Simulation summary

Formula  Symmetry  System  Functional  Remark  Result
B-Ta2O5  C2/c  Pd on Ta's site  G0W0@r2SCAN + r2SCAN relaxation energies  less sure for a partly filled d or f shell; the host's gap is unsure; not converged with the cell's size; not checked against measurements  transition level above valence band (0/-1) 1.02 eV; transition level above valence band (-1/-2) 2.68 eV
(101) surface of α-cristobalite SiO$_2$ with 4.9 Q³ silanols/nm²  -  band of the antisymmetric deformation of CH3 bonded to C (4 modes per cell) at the reacting site after the step O-H* + Hf(MeCp)2Me(OMe) → O-Hf(MeCp)2Me* + MeOH, A$_{cell}$ = 1.6 nm²  PBEsol  not checked against measurements; the product may have lower forms; rough, from few k-points  infrared intensity (per cell, summed over both in-plane directions) 32 km/mol
hydroxylated rutile SnO$_2$(110) with terminal OH groups at 4.7 per nm² and bridging OH groups at 4.7 per nm²  -  surface Sn atom (bonded to 5 O, and to O of the adsorbate; 1.9 Å below the adsorbate-free surface's top heavy atom) beside the adsorbed product of the step OH* + H2O2 → OOH* + H2O, at a coverage of 0.78/nm²  r2SCAN on r2SCAN+rVV10 geometries  the product may have lower forms  Bader charge of Sn (ground state) 2.53 e; Bader charge of Sn (with the core hole, counting its charge) 2.83 e
gas-phase addition Mo((CH3)3CN)2Cl2 + N2H4 → Mo((CH3)3CNH)((CH3)3CN)(NH2NH)Cl2  -  -  PBE0-D3(BJ)//ωB97X-D3(BJ) (ωB97X-V for some structures)  not checked against measurements  activation enthalpy at 298 K (from separated reactants, singlet path) 48.2 kJ/mol